Q: What does MACE-MPA-0 (machine-learned potential) give for iron palladium (FePd) [P6$_3$/mmc, No. 194]?
A: The lowest optical phonon at the zone centre (negative if imaginary) is 63.84 cm⁻¹.

Q: What does revPBE give for MgZnO2 [P3m1]?
A: The lowest optical phonon at the zone centre (negative if imaginary) is 127.0 cm⁻¹.

Task: estimate the r²SCAN result for C40 CrSi2 [P6222] (+3% uniaxial strain along [0001]).
Answer: lowest optical phonon at the zone centre (negative if imaginary) 208.4 cm⁻¹

Task: estimate the MACE-MPA-0 (machine-learned potential) result for half-Heusler titanium cobalt antimonide [F$\bar{4}$3m, No. 216] (at 2 GPa).
Answer: lowest optical phonon at the zone centre (negative if imaginary) 203.7 cm⁻¹